Computed values

Formula; Symmetry; System; Theory; Result
Y2CuAuAl6; #99; -; PBEsol + spin-orbit coupling; "superconducting temperature at other mu star (0.10) 0.00 K; superconducting temperature at other mu star (0.16) 0.00 K"
Ca3BiN; P63/mmc; at 600 K; r2SCAN+rVV10; "median free path (heat carriers) 9.1 nm; median speed (heat carriers) 2.9 km/s; median lifetime (heat carriers) 2.4 ps"